Simulation summary

| formula | space group | theory | remark | total magnetic moment per atom [Bohr magnetons per atom] |
|---|---|---|---|---|
| cubic HfTaW4 | F-43m, no. 216 | r2SCAN meta-GGA | - | 0.00 |
| tetragonal YbBrF | P4/nmm, no. 129 | r²SCAN+rVV10 | - | 0.00 |
| TbAu2Ga7 | I4/mmm | r2SCAN meta-GGA | 4f moments left out | 0.00 |
| AgCuF8 | C2/m | DFT (PBE) | - | 0.00 |
| cubic Sc3GeC | Pm-3m, no. 221 | r2SCAN meta-GGA | - | 0.00 |
| tetragonal TlCu2VS4 | I-4, no. 82 | r2SCAN meta-GGA | - | 0.00 |
| hexagonal LaPt2Sn2 | P63/mmc, no. 194 | r2SCAN meta-GGA | - | 0.00 |
| YMnRh | Imma | r2SCAN meta-GGA | - | 0.00 |